{"compound": "rock-salt NiO(100) with a cubic YPd3(100) overlayer", "method": "r2SCAN+rVV10", "remark": "this method failed a lab check: work of separation", "W_sep [J/m²]": 2.26}
{"compound": "P2/c LuTaO4(11-1) on Pnnm CaBr2(100)", "method": "r2SCAN+rVV10 with HSE06 band edges", "valence band offset ΔEv (positive if lower in CaBr2) [eV]": -1.08, "conduction band offset ΔEc (positive if lower in CaBr2) [eV]": -1.26}